Simulation summary

Formula	Symmetry	Case	Functional	Remark	Result
rocksalt CsF	-	(001) biaxial strain, ε_∥ = +2.25%, ε_⊥ = 0	GGA-PBEsol	-	directionally averaged hole effective mass (harmonic mean) 1.850 m0; total energy per atom referenced to zero strain 4.524 meV atom⁻¹; direction-averaged in-plane stress σ_ip (positive for tension) 1.182 GPa
trigonal CsRbSeF6	#156	-	OFR2	doubtful	directionally averaged hole effective mass (harmonic mean) 6.251 m0
trigonal MgZn3S3Te	#156	-	BEEF-vdW	-	directionally averaged hole effective mass (harmonic mean) 0.305 m0
trigonal KNaSbH	#156	-	DFT-LDA	-	directionally averaged hole effective mass (harmonic mean) 0.645 m0